{"compound": "low-density amorphous InGaZnO₄ (5.24 g/cm³)", "system": "Zn atom (bonded to 4 O; 3.20 Å from the defect) at interstitial H (charge +1; as a hydroxyl; nearest metals Ga at 2.4 Å, In at 2.6 Å, Zn at 3.2 Å, Zn at 3.4 Å and Ga at 3.8 Å)", "method": "r²SCAN", "remark": "such values missed their lab check; a learned potential made the glass; the structure isn't a minimum in HSE06", "quadrupole coupling C_Q of ⁶⁷Zn [MHz]": 32.0, "field-gradient asymmetry η": 0.34}